tetragonal Cr-Co compound CrCo$_{8}$ in I4/mmm, no. 139, Co-site Fe (next to 11 Co and 1 Cr), 1 in 24 by DFT (PBEsol) (remark: doubtful) -> N(E) within ~0.4 eV of E$_{F}$ 1.264 states/eV per atom, spin polarisation near the Fermi level -43.80 %, net spin magnetic moment per cell 27.07 Bohr magnetons, largest local magnetic moment (spin contribution) 2.236 Bohr magnetons
BC8 elemental silicon, Ti on a lattice site, 1 in 64 by MACE-MPA-0 (machine-learned potential) -> substitution energy 0.69 eV
rhombohedral magnesium bismuth telluride MgBi$_{2}$Te$_{4}$ in R-3m, no. 166, 2D sheet, 2 layers by r²SCAN+D3(BJ) -> hole effective mass m$_{h}$* harmonically averaged over directions 1.568 m0
trigonal rubidium magnesium rhodium chloride RbMgRhCl$_{6}$(11-20) surface in P312, no. 149, 12.5 Å film by hybrid DFT (HSE06) -> average nearest-neighbor distance ⟨d$_{NN}$⟩ 2.423 Å, vertical distance between the film's topmost and bottommost nuclei 12.25 Å, shortest interatomic distance 2.228 Å
trigonal Cd3 S2 Te2 Zn1 in P3m1, no. 156 by DFT-LDA -> computed E$_{LUMO}$ − E$_{HOMO}$ 0.000 eV
orthorhombic Al2 In2 P1 Sb3 in Cmm2, no. 35 by DFT (r2SCAN) -> average electron effective mass 0.17 m0
La-Au-Ga-Al compound LaAuGaAl$_{2}$, (100)-oriented slab, about 9 Å thick ({100} on the underlying tetragonal axes), with Sn for the outermost Al by hybrid DFT (HSE06) -> N(E) within ~0.2 eV of E$_{F}$ 0.318 states/eV per atom
tetragonal palladium nickel phosphide PdNiP(100) surface in P4/nmm, no. 129, 10.7 Å film by DFT (r2SCAN) -> surface formation energy 0.89 J m⁻²
tetragonal Y-Ru-Ga compound Y$_{5}$Ru$_{4}$Ga in P4/mmm, no. 123, neutral Y vacancy defect (13-fold site), 40-atom cell, from the pure elements by r²SCAN+SOC (remark: doubtful: it includes the strain energy of another functional's geometry) -> energy of formation 3.38 eV
monoclinic Al1 Ga7 P2 Sb6 in Cm, no. 8 by B3LYP -> computed largest energy gap near the Fermi level 0.231 eV, computed E$_{LUMO}$ − E$_{HOMO}$ 0.231 eV
trigonal Ni-In compound Ni$_{2}$In$_{3}$ in P-3m1, no. 164, Ni-site Ti, 1 in 12 by DFT (r2SCAN) (remark: doubtful) -> substitution energy 1.01 eV
monoclinic gallium aluminum telluride GaAl$_{2}$Te$_{3}$ in C2/m, no. 12, Al-site Cd (next to 1 Al and 3 Te), 1 in 12 by MACE-MPA-0 (machine-learned potential) (remark: doubtful: it includes the strain energy of another functional's geometry) -> substitution energy 0.37 eV
Rh3CuAl4 in Pmmm by DFT (r2SCAN) -> a-axis lattice constant 2.955 Å, b-axis lattice constant 4.217 Å, lattice constant c 8.463 Å
orthorhombic Y-Pt-Ag compound YPtAg(010) surface in Cmcm, no. 63, 19.0 Å film by rev-vdW-DF2 -> N(E) within ~0.2 eV of E$_{F}$ 0.446 states/eV per atom
hexagonal Hf-Zr-In compound Hf$_{3}$Zr$_{3}$In in P6$_{3}$/m, no. 176, neutral Hf vacancy defect, 28-atom cell by DFT (PBEsol) -> N(E) within ~0.4 eV of E$_{F}$ 1.041 states/eV per atom
rhombohedral H2 Hf1 Te1 in R3m, no. 160 by MS0 -> cell volume per atom 13.5 Å³ per atom
orthorhombic diindium trisulfide (In$_{2}$S$_{3}$) in Pbam, no. 55, 2D sheet, 1 layer by HSE06+D3(BJ) -> valence band maximum below the vacuum level 7.07 eV
orthorhombic hafnium tantalum niobium oxide Hf$_{2}$TaNbO$_{8}$ in Cmm2, no. 35 by DFT (PBEsol) -> N(E) within ~0.4 eV of E$_{F}$ 0.537 states/eV per atom
trigonal Ru-Ir compound Ru$_{9}$Ir$_{5}$ in P3m1, no. 156, Ir-site Cu (site 2 of 5), 6.67% Cu by HSE12s -> N(E) within ~0.4 eV of E$_{F}$ 0.701 states/eV per atom
Ti6Rh7Al16 in Fm-3m by r²SCAN-L -> N(E) within ~0.4 eV of E$_{F}$ 0.561 states/eV per atom
rhombohedral Co-Pt-Ni compound Co$_{2}$PtNi$_{3}$(0001) surface in R-3m, no. 166, 18.5 Å film by DFT (r2SCAN) -> N(E) within ~0.2 eV of E$_{F}$ 0.937 states/eV per atom, spin polarisation near the Fermi level -75.37 %, largest local magnetic moment (spin contribution) 2.060 Bohr magnetons
hexagonal calcium scandium boride CaScB$_{4}$(11-20) surface in P6/mmm, no. 191, 6.3 Å film by DFT (PBEsol) -> computed band gap E$_{g}$ 0.00 eV
orthorhombic ordered Sn$_{0.5}$Ge$_{0.5}$Se in Pmn2$_{1}$, no. 31, Sn-site Al, 12.5% Al by rev-vdW-DF2 -> computed largest energy gap near the Fermi level 0.321 eV, computed E$_{LUMO}$ − E$_{HOMO}$ 0.000 eV
monoclinic barium indium lead phosphide Ba$_{2}$InPbP(010) surface in P2$_{1}$/m, no. 11, 9.5 Å film by DFT (r2SCAN) -> electron affinity 3.13 eV